Computed values

compound & space group & system & method & surface energy σ [J m⁻²] \\
\hline
ordered CdTe$_{0.5}$Se$_{0.5}$(102) surface & I$\bar{4}$2d & - & DFT (r2SCAN) & 0.31 \\
Li2Nb4O11 & C2/c & (100) surface & DFT (r2SCAN) & 0.85 \\
Ga2 O4 Zn1(10$\bar{1}$0) surface & R$\bar{3}$ & - & DFT (r2SCAN) & 1.04 \\
Os1 Si2(211) surface & Cmce & - & DFT (r2SCAN) & 2.10 \\
Al2 Ca6 O1(100) surface & C2/m & - & r2SCAN+rVV10 & 0.75 \\
Ga4 O8 Zr1(001) surface & C2/m & - & DFT (r2SCAN) & 1.06 \\
Hf4 N1(310) surface & Pm$\bar{3}$m & - & DFT (r2SCAN) & 2.21 \\
Cd12 Mg3 Sr1 Te16(100) surface & I$\bar{4}$3m & - & DFT (r2SCAN) & 0.51 \\
Ce1 N1 Pb1(001) surface & P4/nmm & - & DFT (r2SCAN) & 0.62 \\
Ag4 In1 Li4(310) surface & I4/mmm & - & DFT (r2SCAN) & 0.77 \\
Cu5 Ga3 La2(001) surface & Pm & - & DFT (r2SCAN) & 1.07 \\
Pt2Mo-type VNi2 & Immm & (015) surface, no spin & r2SCAN+rVV10 & 3.34 \\
NbOsSi & Pnma & (210) surface & DFT (r2SCAN) & 2.38 \\
Ge1 N1 V2(20$\bar{2}$1) surface & P6$_{3}$/mmc & - & DFT (r2SCAN) & 1.60 \\
Ag6 Pd1(10$\bar{1}$1) surface & R$\bar{3}$m & - & DFT (PBEsol) & 1.24 \\
CuBSeS & I212121 & (102) surface & DFT (r2SCAN) & 0.39 \\
Ge1 Mg2 Pt1(10$\bar{1}$1) surface & P6$_{3}$/mmc & - & DFT (r2SCAN) & 1.00 \\
Ta5 W3(214) surface & P4/mmm & - & r2SCAN+rVV10 & 3.64 \\
Mn5Si3-type Y$_{5}$Si$_{3}$(0001) surface & - & alternate slab termination & DFT (r2SCAN) & 1.22 \\
C2 Cs1 N3(012) surface & Pbcm & - & DFT (r2SCAN) & 0.12 \\
B1 Co4 La1(21$\bar{3}$1) surface & P6/mmm & - & DFT (r2SCAN) & 1.86 \\
Fe5 Sn1(31$\bar{2}$) surface & C2/m & - & DFT (r2SCAN) & 1.95 \\
Al8 Ca1 Mn4(110) surface & I4/mmm & - & DFT (r2SCAN) & 1.49 \\
La5 Se4 Sn1(001) surface & I4/m & - & r2SCAN+rVV10 & 0.71 \\